| formula | space group | theory | total magnetic moment per atom [μB per atom] |
|---|---|---|---|
| Ni2Pd | P-3m1, no. 164 | WC | 0.57 |